Relaxed structures from a DFT study of the solute Cu on the (111) surface of Co (Fm-3m); unreconstructed, with the B step (close-packed, with a triangular microfacet), on the vicinal (332) surface with terraces 11.3 Å wide, one Cu per 7.3 Å of step

They can include metastable forms, forms that only their symmetry keeps from distorting, and reference structures, such as a clean host or a free molecule. Many lattices were held, and may come from another functional.

A slab (80 Co and 1 Cu atoms, net moment 132.9 μB), relaxed in PBEsol with the first 39 atoms held:
81
Lattice="7.3446 0 0 0 11.4832 0 0 0 23.6" pbc="T T F"
Co 1.224 7.307 5.502
Co 3.672 7.307 5.502
Co 6.121 7.307 5.502
Co 0 9.395 5.871
Co 2.448 9.395 5.871
Co 4.896 9.395 5.871
Co 1.224 0 6.24
Co 3.672 0 6.24
Co 6.121 0 6.24
Co 0 2.088 6.609
Co 2.448 2.088 6.609
Co 4.896 2.088 6.609
Co 1.224 4.176 6.978
Co 3.672 4.176 6.978
Co 6.121 4.176 6.978
Co 0 6.264 7.347
Co 2.448 6.264 7.347
Co 4.896 6.264 7.347
Co 1.224 8.351 7.716
Co 3.672 8.351 7.716
Co 6.121 8.351 7.716
Co 0 10.439 8.086
Co 2.448 10.439 8.086
Co 4.896 10.439 8.086
Co 1.224 1.044 8.455
Co 3.672 1.044 8.455
Co 6.121 1.044 8.455
Co 0 3.132 8.824
Co 2.448 3.132 8.824
Co 4.896 3.132 8.824
Co 1.224 5.22 9.193
Co 3.672 5.22 9.193
Co 6.121 5.22 9.193
Co 0 7.307 9.562
Co 2.448 7.307 9.562
Co 4.896 7.307 9.562
Co 1.224 9.395 9.931
Co 3.672 9.395 9.931
Co 6.121 9.395 9.931
Co 0 0.004 10.294
Co 2.441 11.481 10.307
Co 4.903 11.481 10.307
Co 1.224 2.098 10.669
Co 3.672 2.094 10.667
Co 6.121 2.098 10.669
Co 0 4.2 11.057
Co 2.448 4.199 11.057
Co 4.897 4.199 11.057
Co 1.227 6.28 11.429
Co 3.672 6.282 11.431
Co 6.118 6.28 11.429
Co 0 8.35 11.808
Co 2.452 8.358 11.797
Co 4.892 8.358 11.797
Co 1.232 10.445 12.158
Co 3.672 10.439 12.16
Co 6.113 10.445 12.158
Co 0 1.04 12.519
Co 2.449 1.044 12.524
Co 4.896 1.044 12.524
Co 1.224 3.137 12.895
Co 3.672 3.134 12.893
Co 6.121 3.137 12.895
Co 0 5.241 13.302
Co 2.448 5.25 13.305
Co 4.896 5.25 13.305
Co 1.23 7.309 13.603
Co 3.672 7.319 13.597
Co 6.114 7.309 13.603
Co 2.459 9.412 13.95
Co 4.885 9.412 13.95
Cu 0 9.382 14.098
Co 1.238 0.008 14.316
Co 3.672 0.007 14.317
Co 6.107 0.008 14.316
Co 0 2.075 14.675
Co 2.45 2.07 14.679
Co 4.895 2.07 14.679
Co 1.224 4.11 14.997
Co 3.672 4.112 14.995
Co 6.12 4.11 14.997

A slab (80 Co and 1 Cu atoms, net moment 132.9 μB), relaxed in PBEsol with the first 39 atoms held:
81
Lattice="7.3446 0 0 0 11.4832 0 0 0 23.6" pbc="T T F"
Co 1.224 7.307 5.502
Co 3.672 7.307 5.502
Co 6.121 7.307 5.502
Co 0 9.395 5.871
Co 2.448 9.395 5.871
Co 4.896 9.395 5.871
Co 1.224 0 6.24
Co 3.672 0 6.24
Co 6.121 0 6.24
Co 0 2.088 6.609
Co 2.448 2.088 6.609
Co 4.896 2.088 6.609
Co 1.224 4.176 6.978
Co 3.672 4.176 6.978
Co 6.121 4.176 6.978
Co 0 6.264 7.347
Co 2.448 6.264 7.347
Co 4.896 6.264 7.347
Co 1.224 8.351 7.716
Co 3.672 8.351 7.716
Co 6.121 8.351 7.716
Co 0 10.439 8.086
Co 2.448 10.439 8.086
Co 4.896 10.439 8.086
Co 1.224 1.044 8.455
Co 3.672 1.044 8.455
Co 6.121 1.044 8.455
Co 0 3.132 8.824
Co 2.448 3.132 8.824
Co 4.896 3.132 8.824
Co 1.224 5.22 9.193
Co 3.672 5.22 9.193
Co 6.121 5.22 9.193
Co 0 7.307 9.562
Co 2.448 7.307 9.562
Co 4.896 7.307 9.562
Co 1.224 9.395 9.931
Co 3.672 9.395 9.931
Co 6.121 9.395 9.931
Co 0 0.003 10.294
Co 2.449 0.004 10.298
Co 4.896 0.004 10.298
Co 1.225 2.093 10.666
Co 3.672 2.102 10.667
Co 6.12 2.093 10.666
Co 0 4.183 11.025
Co 2.447 4.2 11.06
Co 4.897 4.2 11.06
Co 1.23 6.288 11.416
Co 3.672 6.282 11.433
Co 6.115 6.288 11.416
Co 0 8.358 11.805
Co 2.449 8.361 11.807
Co 4.895 8.361 11.807
Co 1.224 10.441 12.161
Co 3.672 10.439 12.16
Co 6.121 10.441 12.161
Co 0 1.039 12.526
Co 2.448 1.044 12.525
Co 4.897 1.044 12.525
Co 1.231 3.125 12.893
Co 3.672 3.14 12.899
Co 6.114 3.125 12.893
Cu 0 5.27 13.315
Co 2.46 5.26 13.318
Co 4.885 5.26 13.318
Co 3.672 7.335 13.612
Co 1.243 7.352 13.611
Co 6.102 7.352 13.611
Co 0 9.42 13.949
Co 2.449 9.415 13.953
Co 4.895 9.415 13.953
Co 1.224 0.006 14.317
Co 3.672 0.004 14.316
Co 6.121 0.006 14.317
Co 0 2.063 14.681
Co 2.449 2.067 14.686
Co 4.895 2.067 14.686
Co 1.252 4.091 15.009
Co 3.672 4.095 15.012
Co 6.092 4.091 15.009

A slab (80 Co and 1 Cu atoms, net moment 132.9 μB), relaxed in PBEsol with the first 39 atoms held:
81
Lattice="7.3446 0 0 0 11.4832 0 0 0 23.6" pbc="T T F"
Co 1.224 7.307 5.502
Co 3.672 7.307 5.502
Co 6.121 7.307 5.502
Co 0 9.395 5.871
Co 2.448 9.395 5.871
Co 4.896 9.395 5.871
Co 1.224 0 6.24
Co 3.672 0 6.24
Co 6.121 0 6.24
Co 0 2.088 6.609
Co 2.448 2.088 6.609
Co 4.896 2.088 6.609
Co 1.224 4.176 6.978
Co 3.672 4.176 6.978
Co 6.121 4.176 6.978
Co 0 6.264 7.347
Co 2.448 6.264 7.347
Co 4.896 6.264 7.347
Co 1.224 8.351 7.716
Co 3.672 8.351 7.716
Co 6.121 8.351 7.716
Co 0 10.439 8.086
Co 2.448 10.439 8.086
Co 4.896 10.439 8.086
Co 1.224 1.044 8.455
Co 3.672 1.044 8.455
Co 6.121 1.044 8.455
Co 0 3.132 8.824
Co 2.448 3.132 8.824
Co 4.896 3.132 8.824
Co 1.224 5.22 9.193
Co 3.672 5.22 9.193
Co 6.121 5.22 9.193
Co 0 7.307 9.562
Co 2.448 7.307 9.562
Co 4.896 7.307 9.562
Co 1.224 9.395 9.931
Co 3.672 9.395 9.931
Co 6.121 9.395 9.931
Co 0.002 0.007 10.297
Co 2.446 0.007 10.297
Co 4.896 0.004 10.294
Co 1.224 2.111 10.69
Co 3.671 2.097 10.666
Co 6.122 2.097 10.666
Co 2.449 4.204 11.058
Co 4.896 4.197 11.057
Co 7.344 4.204 11.058
Co 1.224 6.287 11.425
Co 3.669 6.278 11.441
Co 6.124 6.278 11.441
Co -0.001 8.356 11.813
Co 2.449 8.356 11.813
Co 4.896 8.354 11.808
Co 1.224 10.438 12.161
Co 3.671 10.439 12.162
Co 6.122 10.439 12.162
Co 2.451 1.036 12.529
Co 4.896 1.038 12.521
Co 7.341 1.036 12.529
Co 1.224 3.132 12.904
Co 3.67 3.131 12.881
Co 6.123 3.131 12.881
Co 4.896 5.246 13.291
Co 2.455 5.254 13.29
Co 7.338 5.254 13.29
Co 1.224 7.318 13.613
Co 3.674 7.326 13.615
Co 6.119 7.326 13.615
Co 0.002 9.41 13.955
Co 2.446 9.41 13.955
Co 4.896 9.41 13.953
Co 3.673 0.003 14.317
Co 6.12 0.003 14.317
Co 1.224 11.476 14.317
Co 0.002 2.067 14.686
Co 2.447 2.067 14.686
Co 4.896 2.069 14.661
Co 3.697 4.103 14.981
Co 6.096 4.103 14.981
Cu 1.224 4.174 15.118

A slab (81 Co and 1 Cu atoms, net moment 134.6 μB), relaxed in PBEsol with the first 39 atoms held:
82
Lattice="7.3446 0 0 0 11.4832 0 0 0 23.6" pbc="T T F"
Co 1.224 7.307 5.502
Co 3.672 7.307 5.502
Co 6.121 7.307 5.502
Co 0 9.395 5.871
Co 2.448 9.395 5.871
Co 4.896 9.395 5.871
Co 1.224 0 6.24
Co 3.672 0 6.24
Co 6.121 0 6.24
Co 0 2.088 6.609
Co 2.448 2.088 6.609
Co 4.896 2.088 6.609
Co 1.224 4.176 6.978
Co 3.672 4.176 6.978
Co 6.121 4.176 6.978
Co 0 6.264 7.347
Co 2.448 6.264 7.347
Co 4.896 6.264 7.347
Co 1.224 8.351 7.716
Co 3.672 8.351 7.716
Co 6.121 8.351 7.716
Co 0 10.439 8.086
Co 2.448 10.439 8.086
Co 4.896 10.439 8.086
Co 1.224 1.044 8.455
Co 3.672 1.044 8.455
Co 6.121 1.044 8.455
Co 0 3.132 8.824
Co 2.448 3.132 8.824
Co 4.896 3.132 8.824
Co 1.224 5.22 9.193
Co 3.672 5.22 9.193
Co 6.121 5.22 9.193
Co 0 7.307 9.562
Co 2.448 7.307 9.562
Co 4.896 7.307 9.562
Co 1.224 9.395 9.931
Co 3.672 9.395 9.931
Co 6.121 9.395 9.931
Co 0.001 0.003 10.299
Co 2.448 0.005 10.301
Co 4.896 0.003 10.299
Co 1.223 2.098 10.67
Co 3.673 2.098 10.67
Co 6.121 2.096 10.67
Co -0.001 4.201 11.058
Co 2.448 4.196 11.052
Co 4.897 4.201 11.058
Co 1.22 6.283 11.421
Co 3.676 6.283 11.421
Co 6.121 6.283 11.431
Co 2.448 8.361 11.806
Co 4.899 8.365 11.802
Co 7.342 8.365 11.802
Co 1.228 10.44 12.17
Co 3.669 10.44 12.17
Co 6.121 10.446 12.164
Co 0 1.039 12.528
Co 2.448 1.041 12.532
Co 4.897 1.039 12.528
Co 1.22 3.133 12.895
Co 3.676 3.133 12.895
Co 6.121 3.137 12.897
Co 2.448 5.228 13.258
Co 4.899 5.249 13.309
Co 7.342 5.249 13.309
Co 1.211 7.34 13.609
Co 3.686 7.34 13.609
Co 6.121 7.332 13.604
Co 2.448 9.397 13.976
Co 4.897 9.412 13.956
Co 7.344 9.412 13.956
Co 1.225 0.004 14.322
Co 3.671 0.004 14.322
Co 6.121 0.005 14.321
Co 0 2.072 14.681
Co 2.448 2.079 14.685
Co 4.896 2.072 14.681
Co 1.222 4.127 15.014
Co 3.674 4.127 15.014
Co 6.121 4.107 15.007
Cu 2.448 6.254 15.409

A slab (81 Co and 1 Cu atoms, net moment 134.8 μB), relaxed in PBEsol with the first 39 atoms held:
82
Lattice="7.3446 0 0 0 11.4832 0 0 0 23.6" pbc="T T F"
Co 1.224 7.307 5.502
Co 3.672 7.307 5.502
Co 6.121 7.307 5.502
Co 0 9.395 5.871
Co 2.448 9.395 5.871
Co 4.896 9.395 5.871
Co 1.224 0 6.24
Co 3.672 0 6.24
Co 6.121 0 6.24
Co 0 2.088 6.609
Co 2.448 2.088 6.609
Co 4.896 2.088 6.609
Co 1.224 4.176 6.978
Co 3.672 4.176 6.978
Co 6.121 4.176 6.978
Co 0 6.264 7.347
Co 2.448 6.264 7.347
Co 4.896 6.264 7.347
Co 1.224 8.351 7.716
Co 3.672 8.351 7.716
Co 6.121 8.351 7.716
Co 0 10.439 8.086
Co 2.448 10.439 8.086
Co 4.896 10.439 8.086
Co 1.224 1.044 8.455
Co 3.672 1.044 8.455
Co 6.121 1.044 8.455
Co 0 3.132 8.824
Co 2.448 3.132 8.824
Co 4.896 3.132 8.824
Co 1.224 5.22 9.193
Co 3.672 5.22 9.193
Co 6.121 5.22 9.193
Co 0 7.307 9.562
Co 2.448 7.307 9.562
Co 4.896 7.307 9.562
Co 1.224 9.395 9.931
Co 3.672 9.395 9.931
Co 6.121 9.395 9.931
Co 0 0.002 10.301
Co 2.449 0.002 10.301
Co 4.896 0.005 10.299
Co 1.224 2.095 10.669
Co 3.674 2.094 10.67
Co 6.119 2.094 10.67
Co 0 4.2 11.057
Co 2.448 4.2 11.057
Co 4.896 4.198 11.056
Co 1.224 6.281 11.443
Co 3.672 6.279 11.43
Co 6.121 6.279 11.43
Co 0 8.352 11.804
Co 2.448 8.352 11.804
Co 4.896 8.355 11.807
Co 1.224 10.44 12.162
Co 3.677 10.443 12.16
Co 6.116 10.443 12.16
Co 2.451 1.041 12.527
Co 4.896 1.035 12.543
Co 7.342 1.041 12.527
Co 1.224 3.137 12.895
Co 3.673 3.137 12.896
Co 6.12 3.137 12.896
Co 0 5.25 13.304
Co 2.449 5.25 13.304
Co 4.896 5.244 13.3
Co 1.224 7.327 13.638
Co 3.673 7.319 13.608
Co 6.119 7.319 13.608
Co 2.474 9.397 13.95
Co 7.319 9.397 13.95
Co 4.896 9.406 13.952
Co 1.224 0.024 14.326
Co 3.668 11.478 14.338
Co 6.125 11.478 14.338
Co 2.449 2.075 14.681
Co 4.896 2.071 14.684
Co 7.344 2.075 14.681
Co 1.224 4.115 14.996
Co 3.674 4.115 14.997
Co 6.119 4.115 14.997
Cu 1.224 9.764 15.909

A slab (81 Co and 1 Cu atoms, net moment 134.8 μB), relaxed in PBEsol with the first 39 atoms held:
82
Lattice="7.3446 0 0 0 11.4832 0 0 0 23.6" pbc="T T F"
Co 1.224 7.307 5.502
Co 3.672 7.307 5.502
Co 6.121 7.307 5.502
Co 0 9.395 5.871
Co 2.448 9.395 5.871
Co 4.896 9.395 5.871
Co 1.224 0 6.24
Co 3.672 0 6.24
Co 6.121 0 6.24
Co 0 2.088 6.609
Co 2.448 2.088 6.609
Co 4.896 2.088 6.609
Co 1.224 4.176 6.978
Co 3.672 4.176 6.978
Co 6.121 4.176 6.978
Co 0 6.264 7.347
Co 2.448 6.264 7.347
Co 4.896 6.264 7.347
Co 1.224 8.351 7.716
Co 3.672 8.351 7.716
Co 6.121 8.351 7.716
Co 0 10.439 8.086
Co 2.448 10.439 8.086
Co 4.896 10.439 8.086
Co 1.224 1.044 8.455
Co 3.672 1.044 8.455
Co 6.121 1.044 8.455
Co 0 3.132 8.824
Co 2.448 3.132 8.824
Co 4.896 3.132 8.824
Co 1.224 5.22 9.193
Co 3.672 5.22 9.193
Co 6.121 5.22 9.193
Co 0 7.307 9.562
Co 2.448 7.307 9.562
Co 4.896 7.307 9.562
Co 1.224 9.395 9.931
Co 3.672 9.395 9.931
Co 6.121 9.395 9.931
Co 0 0.003 10.302
Co 2.449 0.002 10.301
Co 4.896 0.002 10.301
Co 1.224 2.096 10.669
Co 3.672 2.097 10.668
Co 6.121 2.096 10.669
Co 0 4.2 11.057
Co 2.447 4.198 11.058
Co 4.898 4.198 11.058
Co 1.225 6.28 11.432
Co 3.672 6.28 11.433
Co 6.12 6.28 11.432
Co 0 8.352 11.799
Co 2.449 8.356 11.814
Co 4.896 8.356 11.814
Co 1.227 10.438 12.16
Co 3.672 10.434 12.173
Co 6.118 10.438 12.16
Co 0 1.043 12.526
Co 2.452 1.042 12.521
Co 4.892 1.042 12.521
Co 1.222 3.134 12.898
Co 3.672 3.137 12.896
Co 6.123 3.134 12.898
Co 0 5.248 13.303
Co 2.449 5.248 13.302
Co 4.896 5.248 13.302
Co 1.224 7.318 13.611
Co 3.672 7.325 13.615
Co 6.121 7.318 13.611
Co 0 9.385 13.952
Co 2.438 9.408 13.972
Co 4.907 9.408 13.972
Co 1.241 0.008 14.322
Co 3.672 0.001 14.321
Co 6.103 0.008 14.322
Co 0 2.059 14.699
Co 2.45 2.072 14.68
Co 4.894 2.072 14.68
Co 1.224 4.111 14.995
Co 3.672 4.116 14.997
Co 6.121 4.111 14.995
Cu 0 10.473 16.053
